MS-PBEl run on PbHgSeS (space group Pm, monoclinic) (remark: doubtful: it includes the strain energy of another functional's geometry) finished: PbHgS2–PbHgSe2 mixing energy (P3m1 endmembers as reference) = 3.946 meV/atom